Calculated properties

* bare Ge(100) slab with p(2×2) dimer buckling, C atom (in C9H17N2Zr; bonded to H, 2 C and Zr; one of 5 alike) of the adsorbed product of the step ZrCp(NMe2)3 → Zr(C5H5)(NMe2)2* + NMe2*, at a coverage of 0.78/nm²: PBEsol ΔSCF on r²SCAN+rVV10 geometries (remark: not checked against measurements; the product may have lower forms; less sure, as electrons probably drifted into a level that the hole pulls down) shift in C 1s binding energy relative to the C with H, 2 C and Zr neighbours in gaseous ZrCp(NMe2)3 0.01 eV
* OH-terminated α-cristobalite SiO<sub>2</sub>(101) bearing 4.9 single Si–OH groups per square nanometer, C atom (in a molecule with no bond to the surface; bonded to 2 H, O and C; one of 3 alike) of intact adsorbed Sb(OEt)3, at a coverage of 0.61/nm²: r²SCAN ΔSCF on r²SCAN+rVV10 geometries (remark: not checked against measurements; less sure, as electrons probably drifted into a level that the hole pulls down) core-level C 1s binding-energy shift (relative to C bonded to 2 H, O and C in gaseous Sb(OEt)3) 0.11 eV, final-state (screening) part of the C 1s shift (relative to C bonded to 2 H, O and C in gaseous Sb(OEt)3) -0.49 eV
* amorphous Si<sub>3</sub>N<sub>4</sub> surface bearing 4.3 F nm⁻² and 4.3 NH nm⁻², C atom (bonded to H and 2 C; one of 3 alike) of intact adsorbed pyridine, at a coverage of 0.86/nm²: HSE06 ΔSCF on r²SCAN+rVV10 geometries (remark: not checked against measurements; one small patch, and a learned potential made the glass; the surface is metastable, as it has a lower form; less sure, as electrons probably drifted into a level that the hole pulls down) ΔBE(C 1s) relative to C bonded to H and 2 C in gas-phase pyridine, 3-atom average 0.49 eV
* clean m-ZrO<sub>2</sub>(-111), C atom (bonded to 3 H and C; one of 6 alike) of intact adsorbed SiH2(NHtBu)2, at a coverage of 0.75/nm²: r²SCAN ΔSCF on r²SCAN+rVV10 geometries (remark: not checked against measurements) core-level C 1s binding-energy shift (relative to C bonded to 3 H and C in gaseous SiH2(NHtBu)2) -0.35 eV, initial-state part of the C 1s shift (relative to C bonded to 3 H and C in gaseous SiH2(NHtBu)2) 0.66 eV, final-state (screening) part of the C 1s shift (relative to C bonded to 3 H and C in gaseous SiH2(NHtBu)2) -1.01 eV
* clean m-HfO<sub>2</sub>(-111), C atom (bonded to 3 C and Pt) of intact adsorbed Pt(MeCp)Me3, at a coverage of 0.76/nm²: HSE06 ΔSCF on r²SCAN+rVV10 geometries (remark: not checked against measurements) core-level C 1s binding-energy shift (relative to C bonded to 3 C and Pt in gaseous Pt(MeCp)Me3) -0.02 eV
* bare (110)-oriented molybdenum surface, C atom (bonded to H and 2 C, and to 2 Mo of the surface; one of 2 alike) of intact adsorbed CpH, at a coverage of 0.89/nm²: r²SCAN ΔSCF on r²SCAN+rVV10 geometries (remark: not checked against measurements) core-level C 1s binding-energy shift (relative to C bonded to H and 2 C in gaseous CpH, C-C 1.35 to 1.49 Å, after adding the adsorbate-free surface's work function) -1.06 eV, initial-state part of the C 1s shift (relative to C bonded to H and 2 C in gaseous CpH, C-C 1.35 to 1.49 Å, after adding the adsorbate-free surface's work function) 1.88 eV, final-state (screening) part of the C 1s shift (relative to C bonded to H and 2 C in gaseous CpH, C-C 1.35 to 1.49 Å, after adding the adsorbate-free surface's work function) -2.94 eV
* (0001) face of ruthenium with 25% of its hcp hollows filled by oxygen in a 2×2 superstructure, C atom (bonded to H, 2 C and Zr; one of 5 alike) of intact adsorbed ZrCp(NMe2)3, at a coverage of 0.99/nm²: PBEsol ΔSCF on r²SCAN+rVV10 geometries (remark: not checked against measurements) core-level C 1s binding-energy shift (relative to C bonded to H, 2 C and Zr in gaseous ZrCp(NMe2)3, after adding the adsorbate-free surface's work function) 0.04 eV
* fully F-covered Si(111) (one terminal F per top Si), C atom (bonded to H and 2 C; one of 3 alike) of intact adsorbed pyridine, at a coverage of 0.87/nm²: r²SCAN ΔSCF on r²SCAN+rVV10 geometries (remark: not checked against measurements; an idealized termination; less sure, as electrons probably drifted into a level that the hole pulls down) ΔBE(C 1s) relative to C bonded to H and 2 C in gas-phase pyridine, 3-atom average 1.10 eV, final-state (screening) part of the C 1s shift (relative to C bonded to H and 2 C in gaseous pyridine, a mean over 3 such atoms) -1.49 eV
* clean Si<sub>0.5</sub>Ge<sub>0.5</sub>(100)-p(2×2) with buckled dimers, C atom (bonded to 2 F and C, and to Si of the surface) of intact adsorbed hexafluorobutadiene, at a coverage of 0.82/nm²: HSE06 ΔSCF on r²SCAN+rVV10 geometries (remark: not checked against measurements; one random arrangement of the alloy) BE(C 1s) − BE(C 1s, C bonded to 2 F and C in C<sub>4</sub>F<sub>6</sub> gas) -2.61 eV
* bare (111)-oriented aluminum surface, C atom (bonded to 3 H and N; one of 4 alike) of intact adsorbed Hf(NEtMe)4, at a coverage of 0.69/nm²: r²SCAN ΔSCF on r²SCAN+rVV10 geometries (remark: not checked against measurements) core-level C 1s binding-energy shift (relative to C bonded to 3 H and N in gaseous Hf(NEtMe)4, a mean over 4 such atoms, after adding the adsorbate-free surface's work function) -0.92 eV, initial-state part of the C 1s shift (relative to C bonded to 3 H and N in gaseous Hf(NEtMe)4, a mean over 4 such atoms, after adding the adsorbate-free surface's work function) 0.99 eV, final-state (screening) part of the C 1s shift (relative to C bonded to 3 H and N in gaseous Hf(NEtMe)4, a mean over 4 such atoms, after adding the adsorbate-free surface's work function) -1.91 eV
* TiN(111) with a complete NH monolayer at the would-be N positions, C atom (in C2H6In; bonded to 3 H and In; one of 2 alike) of the adsorbed product of the step N-H* + InMe3 → N-InMe2* + CH4, at a coverage of 1.08/nm²: RPBE ΔSCF on r²SCAN+rVV10 geometries (remark: not checked against measurements; an idealized termination; the product may have lower forms; the hole is probably overscreened in this small cell) C 1s CLS (ref.: C bonded to 3 H and In in InMe3 gas, WF of adsorbate-free surface added) -2.44 eV
* bare (111)-oriented copper surface, C atom (bonded to H, C and Co, and to 3 Cu of the surface) of intact adsorbed dicobalt hexacarbonyl tert-butylacetylene, at a coverage of 0.67/nm²: RPBE ΔSCF on r²SCAN+rVV10 geometries (remark: not checked against measurements; partly dissociated, with a bond stretched by over 18%) core-level C 1s binding-energy shift (relative to C bonded to H, C and 2 Co in gaseous CCTBA, after adding the adsorbate-free surface's work function) -2.04 eV
* SiO<sub>2</sub>/4H-SiC(11-20) structure after nitridation, C atom (bonded to 1 H at 1.11 Å and 3 Si at 1.94 to 1.99 Å; bonded to the added H; 6.9 Å into the 4H-SiC from the other interface) at interstitial H (charge +1; 7.3 Å into the 4H-SiC from the interface) in a stack: r²SCAN ΔSCF on HSE06 geometries (remark: atoms' shifts narrowly missed their lab check; one small model of the interface) ΔBE(C 1s) vs. the interior average of defect-free 4H-SiC 1.60 eV
* hydroxylated anatase TiO2(001), with 4.7 terminal OH per nm², C atom (bonded to 2 H and 2 C; one of 2 alike) of intact adsorbed trimethyl(pyrrolidino)silane, coverage 0.78 per nm²: r²SCAN ΔSCF on r²SCAN+rVV10 geometries (remark: not checked against measurements; the real surface's full reconstruction is left out; at best metastable, as a reacted form is lower) core-level C 1s binding-energy shift (relative to C bonded to 2 H and 2 C in gaseous SiMe3(NC4H8)) -0.35 eV, initial-state part of the C 1s shift (relative to C bonded to 2 H and 2 C in gaseous SiMe3(NC4H8)) 0.74 eV, final-state (screening) part of the C 1s shift (relative to C bonded to 2 H and 2 C in gaseous SiMe3(NC4H8)) -1.09 eV
* hydroxylated α-Al<sub>2</sub>O<sub>3</sub>(0001) surface with 15.3 bridging OH groups per nm², C atom (in C7H9Ru; bonded to H, 2 C and Ru; one of 4 alike) of the adsorbed product of the step O-H* + Ru(EtCp)2 → O-Ru(EtCp)* + EtCpH, at a coverage of 0.73/nm²: r²SCAN ΔSCF on r²SCAN+rVV10 geometries (remark: not checked against measurements; the product may have lower forms) core-level C 1s binding-energy shift (relative to C bonded to H, 2 C and Ru in gaseous Ru(EtCp)2, the lower in binding energy of 2 such) -1.32 eV, initial-state part of the C 1s shift (relative to C bonded to H, 2 C and Ru in gaseous Ru(EtCp)2, the lower in binding energy of 2 such) -0.70 eV, final-state (screening) part of the C 1s shift (relative to C bonded to H, 2 C and Ru in gaseous Ru(EtCp)2, the lower in binding energy of 2 such) -0.62 eV
* W(110), with half a layer of O in threefold hollows (2×1), C atom (in C2H5Zn; bonded to 2 H, C and Zn) of the adsorbed product of the step ZnEt2 → ZnEt* + Et*, coverage 0.88 per nm²: PBEsol ΔSCF on r²SCAN+rVV10 geometries (remark: not checked against measurements; the product may have lower forms) core-level C 1s binding-energy shift (relative to C bonded to 2 H, C and Zn in gaseous ZnEt2, after adding the adsorbate-free surface's work function) -1.14 eV
* hydroxylated wurtzite ZnO(0001), with 5.6 bridging OH per nm², C atom (in C6H15InN; bonded to 2 H, C and In) of the adsorbed product of the step O-H* + InMe2(dmp) → O-InMe(dmp)* + CH4 (dmp = 3-dimethylaminopropyl), coverage 0.92 per nm²: r²SCAN ΔSCF on r²SCAN+rVV10 geometries (remark: not checked against measurements; the slab has an unscreened polarization field; the product may have lower forms) core-level C 1s binding-energy shift (relative to C bonded to 2 H, C and In in gaseous InMe2(dmp)) -1.60 eV, initial-state part of the C 1s shift (relative to C bonded to 2 H, C and In in gaseous InMe2(dmp)) -0.44 eV, final-state (screening) part of the C 1s shift (relative to C bonded to 2 H, C and In in gaseous InMe2(dmp)) -1.16 eV
* clean C54-TiSi<sub>2</sub>(001) slab, C atom (in C6H18N3Ti; bonded to 3 H and N; 5.1 Å above the adsorbate-free surface's top heavy atom; one of 5 alike) of reacted TiCp(NMe2)3 (split into C6H18N3Ti (on Si and Ti) and C5H5 (on Ti)), at a coverage of 0.64/nm²: RPBE ΔSCF on r²SCAN+rVV10 geometries (remark: not checked against measurements; the thin slab distorts; the surface is metastable, as it has a lower form; other products may be lower; the hole is probably overscreened in this small cell; a charge-transfer final state, so the main line may lie higher) core-level C 1s binding-energy shift (relative to C bonded to 3 H and N in gaseous TiCp(NMe2)3, after adding the adsorbate-free surface's work function) -0.98 eV
* uncovered (111) face of In<sub>2</sub>O<sub>3</sub> in its bixbyite form, C atom (bonded to 2 H, N and C; C-N 1.48 Å, C-C 1.52 Å) of intact adsorbed Hf(NEtMe)4, at a coverage of 0.56/nm²: r²SCAN ΔSCF on r²SCAN+rVV10 geometries (remark: not checked against measurements) ΔBE(C 1s) vs. gas-phase TEMAHf (reference C bonded to 2 H, N and C) 0.32 eV, initial-state contribution to the C 1s core-level shift relative to C bonded to 2 H, N and C in gaseous Hf(NEtMe)4 1.60 eV, ΔBE_FS of C 1s relative to C bonded to 2 H, N and C in gaseous Hf(NEtMe)4 -1.28 eV
* bare (110)-oriented tantalum surface, C atom (in C2H5N; bonded to 2 H and N, and to 2 Ta of the surface) of reacted SiMe2(NMe2)2 (split into C4H12NSi (on Ta), C2H5N (on Ta) and H (on Ta)), at a coverage of 0.81/nm²: PBEsol ΔSCF on r²SCAN+rVV10 geometries (remark: not checked against measurements; other products may be lower) work-function-corrected C 1s BE shift (adsorbate-free surface Φ added) relative to C bonded to 3 H and N in gas-phase Me2Si(NMe2)2 -1.20 eV
* bare Cu2O(111), C atom (bonded to 3 H and Si; one of 2 alike) of intact adsorbed SiMe2(NMe2)2, coverage 0.81 per nm²: r²SCAN ΔSCF on r²SCAN+rVV10 geometries (remark: not checked against measurements; another termination may be more stable; the surface is metastable, as it has a lower form) C 1s binding energy shift relative to C bonded to 3 H and one Si in gas-phase SiMe2(NMe2)2 0.13 eV, C 1s core-level shift in the initial-state approximation, referenced to C bonded to 3 H and Si in gaseous Me2Si(NMe2)2 1.37 eV, final-state contribution to the C 1s binding-energy shift relative to C bonded to 3 H and Si in gas-phase SiMe2(NMe2)2 -1.24 eV
* bare β-Ga<sub>2</sub>O<sub>3</sub> (010) surface, C atom (in C6H18HfN3; bonded to 3 H and N; 2.4 Å above the adsorbate-free surface's top heavy atom) of the adsorbed product of the step Hf(NMe2)4 → Hf(NMe2)3* + NMe2*, at a coverage of 0.73/nm²: HSE06 ΔSCF on r²SCAN+rVV10 geometries (remark: not checked against measurements; the surface is metastable, as it has a lower form; the product may have lower forms) carbon 1s core-electron binding-energy shift relative to C bonded to 3 H and N in gaseous Hf(NMe2)4, averaged over 8 such atoms 0.30 eV
* Ir(111), with a quarter layer of O in fcc hollows (2×2), C atom (bonded to 3 H and Si) of intact adsorbed SiMeCl3, coverage 0.98 per nm²: PBEsol ΔSCF on r²SCAN+rVV10 geometries (remark: not checked against measurements; at best metastable, as a reacted form is lower) core-level C 1s binding-energy shift (relative to C bonded to 3 H and Si in gaseous SiMeCl3, after adding the adsorbate-free surface's work function) -0.85 eV
* clean NiSi(010) surface (indexed in Pnma with b as the shortest axis), C atom (bonded to 3 H and Si; one of 2 alike) of intact adsorbed SiMe2Cl2, at a coverage of 0.89/nm²: RPBE ΔSCF on r²SCAN+rVV10 geometries (remark: not checked against measurements; the thin slab distorts; the surface is metastable, as it has a lower form; at best metastable, as a reacted form is lower; the hole is probably overscreened in this small cell) core-level C 1s binding-energy shift (relative to C bonded to 3 H and Si in gaseous SiMe2Cl2, after adding the adsorbate-free surface's work function) -0.92 eV
* GaN(0001), with NH2 on three in four of the top Ga atoms and NH3 on the rest, C atom (in CHO2, which has no bond to the surface; bonded to H and 2 O) of reacted HCOOH (split into CHO2 (with no bond to the surface) and H (on N)), coverage 0.95 per nm²: r²SCAN ΔSCF on r²SCAN+rVV10 geometries (remark: not checked against measurements; the slab has an unscreened polarization field; other products may be lower; less sure, as electrons probably drifted into a level that the hole pulls down) C 1s core-electron binding energy shift (ΔCEBE) from C attached to H and 2 O in gaseous HCOOH -4.08 eV, final-state (screening) contribution to the C 1s binding-energy shift relative to C bonded to H and 2 O in gaseous HCOOH -1.81 eV
* bare (0001)-oriented cobalt surface, C atom (bonded to H, 2 C and Co; one of 2 alike) of intact adsorbed CoCp2, at a coverage of 1.19/nm²: PBEsol ΔSCF on r²SCAN+rVV10 geometries (remark: not checked against measurements; partly dissociated, with a bond stretched by over 18%; at best metastable, as a reacted form is lower) C 1s BE shift from C with 4 bonded H neighbors in CH<sub>4</sub> vapor (WF of the adsorbate-free surface added) -1.60 eV
* gaseous isopropylamine (iPrNH2), C atom (bonded to 3 H and C; one of 2 alike), free molecule: CCSD(T) with a fixed core hole on r²SCAN+rVV10 geometries C 1s binding energy shift relative to C bonded to 4 H in gas-phase CH<sub>4</sub> -0.38 eV